Simulation summary

V5Au in Cmmm by GGA-PBEsol => elastic Debye temperature θ_D 402.6 K
Cu5Pd3Sn3 in Cm by PET-OMat-S (machine-learned potential) => elastic Debye temperature θ_D 219.5 K
Al3N2P in Cmc21 by r²SCAN => elastic Debye temperature θ_D 773.2 K
Mg3Te2Se in Immm by vdW-DF-cx => elastic Debye temperature θ_D 322.4 K